{"compound": "Cu2CoGeS4", "space_group": "I-42m", "method": "DFT-PBE", "shear modulus [GPa]": 35, "E [GPa]": 91}
{"compound": "Cu2Al3", "space_group": "P-3m1", "method": "DFT-r2SCAN", "shear modulus [GPa]": 65, "E [GPa]": 165}
{"compound": "Au2 Lu1 Zn1", "space_group": "Fm-3m", "method": "DFT-r2SCAN", "shear modulus [GPa]": 5, "E [GPa]": 16}
{"compound": "scheelite-type silver pertechnetate", "space_group": "I4_1/a", "method": "r2SCAN+rVV10", "shear modulus [GPa]": 17, "E [GPa]": 47}